{"formula": "Mg5S2Se2Te", "sg": "R3m", "xc": "PET-MAD-S 1.6 (machine-learned potential)", "atomic volume [Å³/atom]": 26.1}
{"formula": "In2GaAlAs3P", "sg": "Cm", "case": "-1% biaxial strain in the (001) plane", "xc": "DFT (r2SCAN)", "minimum optical phonon frequency ω_min at the Γ point (imaginary modes negative) [cm-1]": 51.44}